Simulation summary

PET-OMAD-S (machine-learned potential) gives Al4AsSb3 in R3m (remark: without LO-TO splitting) a highest phonon wavenumber at q = 0 (without LO–TO splitting) of 345 1/cm. HSE06 gives a sheet of NbOBrI in C2 (1 layer) a calculated minimum direct band gap of 1.891 eV. PBEsol gives the (100) surface of PtBi2 in I4/mmm (8.5 Å film) an avg. NN distance rNN of 2.846 Å, a distance between the top and bottom atomic planes of the slab of 6.640 Å and a minimum interatomic distance of 2.716 Å. SevenNet-l3i5 (machine-learned potential) gives Cd3Te2Se in Cm a formation energy from the elements of -0.51 eV/atom. PBE+D3(BJ) predicts that KRb3Se2Br6Cl6 in R3m has a formation energy from the elements of -1.22 eV/atom. PBE predicts that a ScLaSi(100) slab in I4/mmm (film thickness 4.3 Å) has an avg. NN distance rNN of 2.804 Å, a distance between the top and bottom atomic planes of the slab of 3.019 Å and a minimum interatomic distance of 2.655 Å. WC predicts that a Pt₂GeSi(100) slab in Pmn2₁ (film thickness 3.7 Å) has a mean density of states in a window of roughly ±0.2 eV centred on EF of 0.535 states/eV per atom. LDA predicts that CrSbS₃ in P3m1 has a net spin moment of 0.59 μ_B/atom. r²SCAN+D3(BJ) predicts that Si_As in AuSrAs in Cmcm (1 in every 8, with +3% equibiaxial strain parallel to (101̄0) in the ordered crystal's frame) (remark: doubtful) has a total spin moment ms of the cell of 0.445 Bohr magnetons and a maximum local spin moment of 0.039 Bohr magnetons. SCAN predicts that a freestanding sheet of CrSnTe₃ has a net spin moment of 0.60 μ_B/atom. PBEsol gives ZnMg₂Au₃ in P3̄m1 a formation energy from the elements of -0.48 eV/atom. PET-MAD-S 1.6 (machine-learned potential) predicts that a WTa(010) slab in Cmm2 (film thickness 9.2 Å) has a γ_surf of 2.97 J/m².